| Formula | Space group | Case | Functional | Density of states within about 0.4 eV of the Fermi level [states/eV per atom] |
|---|---|---|---|---|
| Co2HfSi2 | I4/mmm | Sr substituting for Hf, 1 in 5 | optB88-vdW | 0.575 |